DFT results

Crystal	Symmetry	Theory	Remark	Formation energy [eV per atom]
tetragonal Sn$_3$CdS$_4$	P4mm	SevenNet-l3i5 (machine-learned potential)	doubtful: it includes the strain energy of another functional's geometry	-0.30